Simulation summary

| Crystal | Space group | Case | Theory | Remark | Result |
|---|---|---|---|---|---|
| Ba2 F1 La1 O3 | P4/nmm | - | hybrid DFT (HSE06) | - | volume per atom 20.7 A^3/atom |
| Ag1 Rb1 Te1 | P-6m2 | - | PET-OMAD-S (machine-learned potential) | - | Voigt–Reuss–Hill shear modulus 14.05 GPa; Young's modulus (Voigt–Reuss–Hill average) 35.51 GPa; elastic stiffness c11 67.58 GPa; elastic stiffness c12 29.69 GPa; elastic stiffness c13 8.58 GPa; elastic stiffness c33 27.64 GPa |
| Li1 Mg1 Na1 Te2 | P3m1 | - | MS1 | - | conduction-band effective mass 0.21 m₀ |
| Ge1 Si1 Sn1 | C2/m | - | hybrid DFT (HSE06) | - | calculated smallest direct gap 0.839 eV |
| K2 Nb1 O6 Ta1 | Imm2 | - | DFT (PBEsol) | - | formation energy per atom -2.67 eV atom⁻¹ |
| La1 Ni1 Si1 Zn1 | R3m | on the lattice of LaNiZnAl | DFT (r2SCAN) | - | near-Fermi-level density of states (DOS, window half-width ≈ 0.2 eV) 0.668 states/eV per atom; average v$_F$ 3.773 10⁵ m/s; polarization-averaged intraband plasma energy 3.998 eV; in-plane Drude plasma frequency 4.214 eV; unscreened plasma frequency along c 3.526 eV; ρ × λ (directional average) 14.28 10⁻¹⁶ Ω m² |
| Ag5 In1 | P-6m2 | - | optPBE-vdW | - | near-Fermi-level density of states (DOS, window half-width ≈ 0.2 eV) 0.286 states/eV per atom |
| SrPdIrGe2 | I-4m2 | - | r2SCAN-L | - | volume per atom 19.8 A^3/atom |
| Ta6PtSn | Pm-3 | - | SevenNet-0 (machine-learned potential) | - | formation energy per atom -0.23 eV atom⁻¹ |
| orthorhombic CsPbBr$_3$ | Pnma | - | HISS | without LO-TO splitting | top zone-centre optical mode 151 cm-1 |
| Ca2 O3 Zn1 | Pnma | - | hybrid DFT (HSE06) | - | calculated energy band gap 4.67 eV |
| PtCu | P4/nmm | - | PET-OMAD-S (machine-learned potential) | - | volume per atom 13.2 A^3/atom |